Computed values

Calculations on tin interstitial migration in α-quartz germanium dioxide (No. 152) (path: the lowest for long-range travel along one line, charge +4) with DFT (r2SCAN) (remark: depends on the cell's size; a rival form or path lies close; not checked against measurements) yield a migration barrier at a hydrostatic volumetric strain of -1.5% of 0.948 eV, a migration barrier at a hydrostatic volumetric strain of +1.5% of 0.919 eV, an activation energy for migration under -2% biaxial strain in the (001) plane of 0.939 eV, an activation energy for migration under +2% biaxial strain in the (001) plane of 0.886 eV, a minimum hopping barrier among orientations at ε = -1% under uniaxial stress σ ∥ [100] of 0.953 eV and a minimum hopping barrier among orientations at ε = +1% under uniaxial stress σ ∥ [100] of 0.928 eV. Calculations on the gas-phase dissociative electron attachment e⁻ + Mg(NHMe)(NEtMe) → Mg(NEtMe) + NHMe⁻ with CCSD(T)//ωB97X-D3(BJ) (remark: not checked against measurements) yield a 0 K thermochemical limit for the reaction of 2.83 eV. Calculations on interstitial H at the interfaces of SiO2 on both polar surfaces of Al0.25Ga0.75N (1.5 Å into the amorphous SiO2 from interface 1, the metal face, (0001), of Al0.25Ga0.75N against SiO2, bonded to 1 N at charge +1, bonded to 1 Al at charge -1) with HISS (remark: one site in one model; the H stays a proton, with its electrons on the stack's own atoms; its depth differs with its charge; the same calculation in HSE06 missed its lab check) yield a disproportionation energy U_eff for 2 D^q → D^(q+1) + D^(q−1), q = 0 of -2.17 eV. With DFT (r2SCAN), we obtain for As on N's site at the threading edge (a-type) dislocation in AlN (P63mc) (Burgers vector 1/3⟨11-20⟩, line along [0001], glide plane (1-100), core structure: 4 ring, one defect per 10.0 Å of line) a nearest-neighbor distance of As at the dislocation core, charge state 0 of 2.42 Å, a Löwdin charge on As at the dislocation core in charge state 0 of -0.41 e, a core-centre distance of the minimum-energy site, charge 0 of 0.5 Å and an excess Voronoi volume of its most stable site in the clean dislocation core, for charge state 0 of 16.3 %. Calculations on a substitutional tellurium dopant paired with a substitutional platinum dopant in Si (silicon) (net spin 0 μB at charge +2 and 1 μB at charge +1) with DD-r2SCAN (remark: such values missed their lab check) yield a relaxation energy in charge state +2, from the equilibrium geometry of charge state +1 of 0.13 eV, a Huang-Rhys parameter for charge state +2, from the relaxed geometry of charge state +1 of 7.5, an accepting-mode phonon energy ħΩ for charge state +2, along the +2/+1 configuration coordinate of 17 meV, a relaxation energy in charge state +1, from the equilibrium geometry of charge state +2 of 0.13 eV, a Huang-Rhys parameter for charge state +1, from the relaxed geometry of charge state +2 of 7.5 and an accepting-mode phonon energy ħΩ for charge state +1, along the +2/+1 configuration coordinate of 17 meV. Calculations on V_O with NH added, near the amorphous La2O3/amorphous SiO2 interface (0.5 Å into the amorphous La2O3 from interface 1) with hybrid DFT (HSE06) (remark: one site in one model; the passivant doesn't stay bonded at the defect; its depth differs with its charge) yield a total spin magnetization in charge state +6 of 0.00 μB. Calculations on an O atom (neighbours Ga at 1.93 Å (which has 5 O), Zn at 2.08 Å (5 O), In at 2.18 Å (6 O), In at 2.34 Å (6 O)) in a-In–Ga–Zn–O with cation ratio In:Ga:Zn = 3:1:1 (defect-free, quenched sample 7, 1 eV broadening, energy scale calibrated to ZnO's measured peak) with r2SCAN with half a core hole (remark: such values missed their lab check; a learned potential made the glass) yield an O K-edge absorption onset at a cross section of 0.25 Mb of 531.56 eV, an O K-edge absorption centroid position in the 528–548 eV window of 538.94 eV, a position of the 1st of 5 absorption peaks at the O K edge of 533.7 eV, an energy of the 2nd of 5 maxima in the oxygen K-edge X-ray absorption spectrum of 536.8 eV, an O K-edge XANES peak position (peak 3 of 5) of 539.1 eV and an energy of the 4th of 5 peaks in the oxygen K-edge X-ray absorption spectrum of 541.3 eV. Calculations on Si_Hf at the (110) twin boundary in monoclinic HfO2 (charge 0, one solute atom per 1.15 nm²) with DFT (r2SCAN) (remark: not checked against measurements; the cut leaves faces that lie above the crystal's plain ones) yield a solute-induced change in the work of separation per solute atom in the Rice-Wang model, solute staying where cleavage leaves it (negative = embrittling) of -0.74 eV, a change in work of separation per unit area (solute left in its as-cleaved position) of -0.10 J/m2 and a FS segregation energy of the solute from a substitutional site in bulk HfO2, solute remaining at the site exposed by cleavage (negative = bound) of -1.95 eV. With DFT (r2SCAN), we obtain for vacancy-assisted bismuth migration in Hf (hafnium) (No. 194) (on Hf's site, paired with a vacancy of Hf) (remark: this method missed its lab check on differences between solutes) a Q with thermal equilibrium vacancies of 3.11 eV and a Q at fixed vacancy concentration of 0.59 eV. Calculations on a Ga atom (bonded to 5 O; 3.21 Å from the defect) at an O vacancy holding one H (charge +1; as H on metal; the missing O was bonded to 1 In and 2 Ga; nearest metals Ga at 1.8 Å, In at 1.9 Å, Ga at 2.8 Å, Ga at 3.3 Å and Ga at 3.4 Å) in amorphous In-Ga-Zn oxide (In:Ga:Zn = 2:3:1) with LAK on r2SCAN geometries (remark: such values missed their lab check; a learned potential made the glass; the sign means little, as η is near 1) yield a ⁷¹Ga quadrupole coupling constant (C_Q) of 8.8 MHz. With r2SCAN-D4/SMD//B3LYP-D4, we obtain for the aqueous cleavage of the Ge-Ge bond of GeH(OH)2-GeH3 (a cluster model of germanium) by water (helped by NH3) (3 further explicit waters, etchant at 1 mol/L, associative path) (remark: this method missed its lab check) a Gibbs energy change ΔG for forming the prereaction complex from the separated reactants at 25 °C of 12.6 kJ mol⁻¹, a Gibbs free energy at 25 °C of adduct intermediate Int1 referenced to the infinitely separated reactants of 44.1 kJ mol⁻¹, a Gibbs free energy of TS2 (Ge–Ge bond cleavage) relative to the separated reactants at 25 °C of 92.7 kJ mol⁻¹, a ΔG of the second intermediate vs. separated reactants (bond broken, new group bound to the center, 25 °C) of 80.1 kJ mol⁻¹, a free energy of the third activated complex (H transfer) relative to the sum of the individual reactant free energies at 25 °C of 84.2 kJ mol⁻¹ and a Gibbs free energy of the product complex relative to the separated reactants at 25 °C of 7.0 kJ mol⁻¹. With HSE06 ΔSCF on r2SCAN+rVV10 geometries, we obtain for an O atom (in a molecule with no bond to the surface; bonded to H and C; accepting an H bond from O, donating an H bond to O) of intact adsorbed 2,2,6,6-tetramethyl-3,5-heptanedione (enol) on hydroxylated α-Al2O3(0001), with 15.3 bridging OH per nm² (coverage 0.73 per nm²) (remark: not checked against measurements) a core-level O 1s binding-energy shift (relative to O bonded to H and C in gaseous Hthd) of -0.21 eV. With r2SCAN molecular dynamics, we obtain for one impact of a neutral 35 eV Ar atom on adsorbate-free Si0.5Ge0.5(100) with p(2×2) dimer buckling (incident along the normal, aimed at a point 0.1 Å from the highest Si atom, on a line that passes 0.10 Å from Si 0.9 Å below the top and 1.97 Å from Ge 3.1 Å below the top, slab at 0 K, depths below the host's highest atom, negative above it) (remark: one trajectory, not a mean) a kinetic energy of the substrate at t = 1 fs of 0.00 eV, a kinetic energy of the substrate at t = 6 fs of 0.00 eV, a kinetic energy of the substrate at t = 11 fs of 0.00 eV, a kinetic energy of the substrate at t = 16.1 fs of 0.03 eV, a kinetic energy of the substrate at t = 21.7 fs of 2.61 eV and a kinetic energy of the substrate at t = 23 fs of 6.41 eV. Calculations on a substitutional gold dopant in Ge (germanium) (at the measured lattice, charge -2, spin 1/2, about Cs symmetry, nucleus: Ge with 4 Ge at 2.45 to 2.46 Å, 4.05 Å from the atom with the most spin, mean of 2 alike) with r2SCAN on HSE06 geometries (remark: sensitive to the k-mesh; the isotropic part lacks core polarization) yield a ⁷³Ge isotropic HF parameter a of -12.1 MHz and a ⁷³Ge dipolar hyperfine constant T (A∥ = a_iso + 2T) of -1.93 MHz. Calculations on a suspended (0001)-oriented film, 1.19 nm in thickness, of Co (cobalt) (No. 194) (6 atomic layers, with 9.6 Cl atoms/nm² adsorbed in an ordered layer on the top face) with RPBE on rescaled PBEsol geometries (remark: not checked against measurements; the adsorbed atoms are so close that they probably repel and overlap) yield an adsorption energy per Cl atom relative to ½ Cl2 (negative = bound, no ZPE) of -0.67 eV. With hybrid DFT (HSE06), we obtain for tantalum replacing zirconium paired with nitrogen replacing oxygen in monoclinic zirconia (No. 14) (charge +1, spin 1/2, on the O site with 3 Zr at a mean 2.09 Å, about C1 symmetry, nucleus: Zr with 6 O at 2.03 to 2.26 Å and 1 N at 2.25 Å, 2.25 Å from the atom with the most spin) (remark: hardly checked against measurements for such a metal; this charge is never the stable one; the isotropic part is numerically unsure by about 3 MHz; the isotropic part lacks core polarization) a zirconium-91 principal hyperfine coupling (smallest in magnitude) of 7.58 MHz, an A(⁹¹Zr) principal value (middle in magnitude) of 8.30 MHz and an A(⁹¹Zr) principal value (largest in magnitude) of 9.53 MHz.